tetragonal CaCuO$_{2}$ (calcium copper oxide) (space group P4/mmm) by vdW-DF3-opt1 => volume per atom 11.5 Å³ per atom
orthorhombic ordered In$_{0.6}$Al$_{0.4}$N (space group Imm2) by r2SCAN => Γ-point frequency of the computational cell's topmost phonon branch 717.2 cm-1
tetragonal Cu-In-Al compound Cu$_{3}$InAl$_{2}$ (space group P4/mmm) by r2SCAN => ρλ along the c-axis 11.61 10⁻¹⁶ Ω m²
orthorhombic GaBNP (space group Pmc2$_{1}$), -3.6% strain along the [100] axis, no transverse cell relaxation by evGW0@r2SCAN => calculated direct band gap 1.668 eV
Ag4S5O (space group C2) by TM (remark: doubtful: it includes the strain energy of another functional's geometry) => alloy formation enthalpy from the Fdd2 parent compounds Ag$_{2}$O$_{3}$ and Ag$_{2}$S$_{3}$ 31.31 meV atom⁻¹
tetragonal TiTaSi$_{2}$As$_{2}$ (space group P4mm) by MS-PBEl => electronic density of states near the Fermi level (within about 0.2 eV) 0.254 states/eV per atom
trigonal SrSc$_{2}$TiO$_{6}$ (strontium scandium titanium oxide) (space group P$\bar{3}$m1) by rSCAN => calculated energy gap 2.02 eV
monoclinic MoW$_{2}$N$_{3}$ (molybdenum tungsten nitride) (space group Cm) by r2SCAN+D3(BJ) => formation energy -0.31 eV atom⁻¹
Zn2PS4 (space group I-42m) by PET-OMat-S (machine-learned potential) (remark: without LO-TO splitting) => highest phonon wavenumber at q = 0 (without LO–TO splitting) 351 cm-1
tetragonal Mg-Zr-Ru-Ag compound MgZrRuAg (space group P4mm), lattice fixed to that of MgZrRuRh by PBEsol => electronic density of states near the Fermi level (within about 0.2 eV) 0.604 states/eV per atom, average v$_{F}$ 3.539 10⁵ m/s, orientationally averaged unscreened plasma frequency 4.535 eV, ab-plane unscreened plasma frequency 4.330 eV, ħω_p,c 4.921 eV, ρ$_{0λ}$ averaged over transport directions 11.81 10⁻¹⁶ Ω m²
hexagonal Na-Li-Bi compound Na$_{2}$LiBi (space group P6$_{3}$/mmc) by PET-MAD-S 1.6+D3(BJ) (machine-learned potential) => compression modulus 22 GPa
K3Rh3Te5Se (space group Cm) by HSE06 => formation energy -0.83 eV atom⁻¹
BaRuPb2O6 (space group R-3), on the lattice of CaRuPb2O6 by r2SCAN => electronic density of states near the Fermi level (within about 0.2 eV) 0.222 states/eV per atom, spin polarization near the Fermi level 78.03 %, largest single-site spin moment (m$_{max}$) 1.274 Bohr magnetons
trigonal Ti$_{2}$TaC$_{2}$N (space group P3m1) by PBEsol => lowest optical phonon frequency at Γ (imaginary shown as negative) 122.4 cm-1, basal-plane ρ$_{e}$-ph at 300 K 20.16 micro-ohm cm, e-ph resistivity at 300 K (I ∥ c) 26.36 micro-ohm cm, electron-phonon coupling parameter 0.651, electronic mean free path ℓ at 300 K 4.663 nm
InRhPdZn (space group F-43m) by PET-OMAD-S (machine-learned potential) => lowest optical phonon frequency at Γ (imaginary shown as negative) 139.1 cm-1
trigonal CaZn$_{7}$O$_{8}$ (calcium zinc oxide) (space group P3m1), +2.25% (10$\bar{1}$0) biaxial strain, out-of-plane dimension fixed by r2SCAN => calculated direct band gap 1.437 eV